DFT results

[RPBE] NiAgIn4 (I422, #97), biaxial ε_∥ = +1%, (001) plane: density of states within about 0.2 eV of the Fermi level = 0.496 states/eV per atom
[r2SCAN+rVV10] Pb2ZrRuO6 (P4/mmm, #123): density of states within about 0.2 eV of the Fermi level = 0.233 states/eV per atom, spin polarisation near the Fermi level = -87.39 %, largest spin moment on one atom = 1.550 μB
[r2SCAN+rVV10] SiNi3 (Pm-3m) (remark: doubtful): density of states within about 0.2 eV of the Fermi level = 0.463 states/eV per atom
[TPSS] ordered In0.5Ga0.25Al0.25Sb (P3m1, #156), (11-20) plane strained biaxially by -3.6%, remaining dimensions unchanged: density of states within about 0.2 eV of the Fermi level = 0.021 states/eV per atom
[WC] NiPS3 (nickel thiophosphate), ultrathin sheet (remark: doubtful): density of states within about 0.2 eV of the Fermi level = 0.589 states/eV per atom
[r2SCAN+rVV10] MgFeO3 (R-3, #148), biaxial ε_∥ = +4.5%, (0001) plane: density of states within about 0.2 eV of the Fermi level = 0.954 states/eV per atom, spin polarisation near the Fermi level = -15.57 %, largest spin moment on one atom = 2.457 μB
[DFT (PBEsol)] CuZnSSe (P3m1, #156), biaxial ε_∥ = +1%, (10-10) plane: density of states within about 0.2 eV of the Fermi level = 0.486 states/eV per atom, mean Fermi velocity = 3.846 10⁵ m/s
[DFT (PBE)] MgCNi3 (Pm-3m, #221): density of states within about 0.2 eV of the Fermi level = 0.882 states/eV per atom, shear modulus (Hill average) = 58.03 GPa, Young's modulus (Hill average) = 156.7 GPa, elastic constant C11 = 316.4 GPa, elastic constant C12 = 103.3 GPa, elastic constant C44 = 37.69 GPa